DFT results

We ran r²SCAN+rVV10 on BiI₂Br (C2/m) and found that its net magnetic moment μ is 0.00 μ_B/atom.